According to r2SCAN meta-GGA, the (010) facet of La-Pd-Au compound La3Pd2Au3 (Cmcm) (10.5 Å thick) has a mean distance to the nearest neighbour of 2.849 Å, a distance between the film's outermost nuclei of 8.483 Å and a shortest distance between two atoms of 2.720 Å.
According to DFT-LDA, the (101) facet of Ti-Cu-Al compound Ti5CuAl4 (P4/mmm) (11.1 Å thick) has a density of states within about 0.2 eV of the Fermi level of 0.988 states/eV per atom.
According to DD-r2SCANH, tin silicide (SnSi9) (I-4) has a computed widest gap near the Fermi level of 1.081 eV and a computed gap between filled and empty levels of 1.081 eV.
At the rVV10 level, a 2D sheet of zirconium titanium selenide (ZrTiSe4) (C2/m) (number of layers: 2) shows a work function of 5.50 eV.
According to r2SCAN meta-GGA, tantalum substituting for hafnium in C6 Hf1 Si2 Ti3 (P3m1) (substituted fraction x = 1/4) has a net spin moment of the cell of 1 μB and a largest spin moment on one atom of 0.054 μB.
At the r2SCAN meta-GGA level, the (110) facet of W-Ni compound WNi2 (Immm) (6.4 Å thick) shows a density of states within about 0.2 eV of the Fermi level of 0.718 states/eV per atom.
At the DFT (PBEsol) level, a (110) film of IrRh4 (about 8 Å thick ({210} on the underlying cubic axes), with Pt for the outermost Rh) shows a density of states within about 0.2 eV of the Fermi level of 1.361 states/eV per atom.
According to r2SCAN meta-GGA, the (110) facet of Ti-V-W-Mn compound TiVWMn (F-43m) (4.2 Å thick) has a mean distance to the nearest neighbour of 2.413 Å, a distance between the film's outermost nuclei of 2.339 Å and a shortest distance between two atoms of 2.363 Å.
At the r2SCAN meta-GGA level, tellurium substituting for sulfur (next to 3 Sn) in vanadium tin sulfide (VSn3S8) (R-3m) (substituted fraction x = 1/16) shows a density of states within about 0.4 eV of the Fermi level of 0.381 states/eV per atom, a spin polarisation near the Fermi level of 54.82 %, a net spin moment of the cell of 2.004 μB and a largest spin moment on one atom of 1.451 μB.
According to PET-MAD-S 1.6 (machine-learned potential), lead mercury tin telluride (Pb2HgSnTe4) (P2/m) has a volume of 32.8 Å³ per atom.
At the HSE06 hybrid DFT level, a neutral Ag vacancy (site 6 of 7) in Ag14GaSn (Amm2) (32-atom cell, from the pure elements) (remark: doubtful: it includes the strain energy of another functional's geometry) shows a formation energy of 0.38 eV.
According to r2SCAN meta-GGA, the Ag2 Cr2 S6 Sb1(010) surface (C2/m) (5.4 Å thick) has a largest spin moment on one atom of 2.711 μB.
At the r2SCAN+D3(BJ)-ATM level, the (10-10) facet of Zr-Cu-Al compound ZrCuAl (P-62m) (11.3 Å thick) shows a surface energy of 2.40 J/m².
According to DFT (PBEsol), the (100) facet of Ta-Ni-Al compound TaNi2Al5 (I4/mmm) (7.9 Å thick) has a density of states within about 0.2 eV of the Fermi level of 0.379 states/eV per atom.
According to HSE06 hybrid DFT, Ba1 Br1 N3 (P21/m) has an onset of strong absorption (10 per μm) of 5.811 eV, a reflectance at 589 nm of 9.557 %, a refractive index at 589 nm of 1.895, an extinction coefficient at 589 nm of 0.000, a refractive index at 193 nm of 2.738 and an extinction coefficient at 193 nm of 0.993.
At the DFT (PBEsol) level, the Sc-Co-Cu compound Sc4Co2Cu (R-3m) shows a lowest optical phonon at the zone centre (negative if imaginary) of 119.6 cm⁻¹.
At the HSE06 hybrid DFT level, HZO (HfZrO4) (P4/nbm) shows a computed band gap of 5.56 eV.
At the DFT-LDA level, Zn substituting for Cu in a sheet of CuC4N2H4Cl2 (1 in 4) (remark: doubtful: the run may have ended in a false, metastable or unconverged electronic or spin state) shows a net spin moment of the cell of 0.000 μB and a largest spin moment on one atom of 0.000 μB.
At the HSE06 hybrid DFT level, Ag1 Cu3 S8 Si2 Zn2 (P1) shows a computed band gap of 2.64 eV.
At the r2SCAN meta-GGA level, the (010) facet of scandium tungsten oxide (ScWO4) (Cmmm) (6.9 Å thick) shows a density of states within about 0.2 eV of the Fermi level of 0.561 states/eV per atom.
At the HSE06 hybrid DFT level, iron substituting for zinc in ilmenite-type zinc metastannate (substituted fraction x = 1/8) (remark: doubtful: it includes the strain energy of another functional's geometry) shows a substitution energy of -0.26 eV.
At the HSE06 hybrid DFT level, the (100) surface of V2CoNi2Si4 (I4mm) (5.7 Å film) shows a work function of 4.37 eV.
At the r2SCAN meta-GGA level, cadmium substituting for gallium (site 4 of 4) in indium gallium aluminum arsenide (InGa4Al3As8) (Pm) (substituted fraction x = 1/16) (remark: doubtful) shows a substitution energy of 1.16 eV.
At the r2SCAN meta-GGA level, the (100) facet of Ti-Ga compound Ti2Ga5 (P4/mbm) (4.5 Å thick) shows a surface energy of 1.67 J/m².